DFT results

Calculations on the CHC(O)O* + O* → CC(O)O* + OH* step on the (100) surface of Ir with harmonic transition-state theory on optB88-vdW//rev-vdW-DF2 (remark: the same calculation in rev-vdW-DF2 missed its lab check on barriers) yield a log10 of the forward rate constant in s⁻¹ (200 °C, per site at unit coverages) of 5.8, a log10 of the forward rate constant in s⁻¹ (300 °C, per site at unit coverages) of 7.0, a log10 of the forward rate constant in s⁻¹ (400 °C, per site at unit coverages) of 7.9 and a log10 of the backward rate constant in s⁻¹ (300 °C, per site at unit coverages) of 9.1.